First-principles data

LAK on r2SCAN geometries predicts that the 24 In atoms in a-InGaZnO (In:Ga:Zn = 2:3:1) (defect-free quenched configuration #8) (remark: such values missed their lab check, which had only other elements; a learned potential made the glass) has a site-averaged absolute value of C_Q for ¹¹⁵In (all In sites) of 200 MHz, an average absolute nuclear quadrupole coupling constant (C_Q) of ¹¹⁵In for the 10 sites with 5-fold oxygen coordination of 223 MHz and an average absolute nuclear quadrupole coupling constant (C_Q) of ¹¹⁵In for the 13 sites with 6-fold oxygen coordination of 186 MHz.
r2SCAN with semicore states predicts that the 72 In atoms in In2O3 in the amorphous phase (defect-free quenched configuration #7) (remark: such values missed their lab check, which had only other elements; a learned potential made the glass) has a site-averaged absolute value of C_Q for ¹¹⁵In (all In sites) of 221 MHz, an average absolute nuclear quadrupole coupling constant (C_Q) of ¹¹⁵In for the 6 sites with 4-fold oxygen coordination of 276 MHz, an average absolute nuclear quadrupole coupling constant (C_Q) of ¹¹⁵In for the 32 sites with 5-fold oxygen coordination of 249 MHz and an average absolute nuclear quadrupole coupling constant (C_Q) of ¹¹⁵In for the 34 sites with 6-fold oxygen coordination of 185 MHz.